Calculated properties

Y3Si3O10F (P21/c) was studied in r2SCAN, where its maximum polar LO phonon wavenumber equals 1078 cm⁻¹. Within r2SCAN+U, CaFeSn2O6 (P42/nmc) is found to have a u_rms,∥c(O, 298 K) of 0.078 Å and a u_rms of O perpendicular to c at 298 K of 0.084 Å. Within r2SCAN+rVV10, Sc4GeTe4 (C2/m) is found to have a root mean square displacement (RMSD) of Sc along the crystallographic a axis at 298 K of 0.091 Å, a √⟨u_b²⟩ of Sc at 298 K of 0.090 Å, a u_rms,∥c(Sc, 298 K) of 0.092 Å, a root mean square displacement (RMSD) of Ge along the crystallographic a axis at 298 K of 0.081 Å, a √⟨u_b²⟩ of Ge at 298 K of 0.078 Å and a u_rms,∥c(Ge, 298 K) of 0.081 Å. AgGe2As3 (Cc) was studied in r2SCAN+SOC (remark: The undoped crystal's own electrons and holes change the coefficient by 10 μV/K or more up to 10²⁰ per cm³ at 300 K, up to 10²⁰ at 600 K and up to 10²¹ at 900 K, and the second set's often at heavier doping and lower temperature too. Those values, of which some even have their sign reversed, hang on the overlap, and on giving electrons and holes the same relaxation time. r2SCAN can close a real gap. HSE06 gives these bands no gap), where its σ/τ (no doping, third principal direction, T = 300 K) equals 14 ×10¹⁸ per Ω m s, its σ/τ (no doping, third principal direction, T = 600 K) equals 15 ×10¹⁸ per Ω m s and its σ/τ (no doping, third principal direction, T = 900 K) equals 16 ×10¹⁸ per Ω m s.